{"formula": "rhombohedral NaInSe2 (sodium indium selenide)", "sg": "R-3m", "xc": "r2SCAN+rVV10", "modulus of rigidity (G) [GPa]": 29, "Young's modulus E [GPa]": 71}
{"formula": "orthorhombic intermetallic LuPdGa2", "sg": "Cmcm", "xc": "r2SCAN+rVV10", "modulus of rigidity (G) [GPa]": 60, "Young's modulus E [GPa]": 153}
{"formula": "orthorhombic PbTeSe3", "sg": "Pnma", "xc": "r2SCAN+rVV10", "modulus of rigidity (G) [GPa]": 17, "Young's modulus E [GPa]": 42}
{"formula": "trigonal AlSiCN", "sg": "P3m1", "xc": "DFT-r2SCAN", "modulus of rigidity (G) [GPa]": 157, "Young's modulus E [GPa]": 380}
{"formula": "Hg2CdTe2S", "sg": "Cc", "xc": "r2SCAN+rVV10", "modulus of rigidity (G) [GPa]": 14, "Young's modulus E [GPa]": 38}
{"formula": "trigonal BaAlGeH", "sg": "P3m1", "xc": "DFT-r2SCAN", "modulus of rigidity (G) [GPa]": 41, "Young's modulus E [GPa]": 96}
{"formula": "rhombohedral intermetallic Li12Cd6In", "sg": "R-3", "xc": "DFT-r2SCAN", "modulus of rigidity (G) [GPa]": 16, "Young's modulus E [GPa]": 40}
{"formula": "hexagonal Nd5Ge3N", "sg": "P6_3/mcm", "xc": "DFT-r2SCAN", "modulus of rigidity (G) [GPa]": 44, "Young's modulus E [GPa]": 111}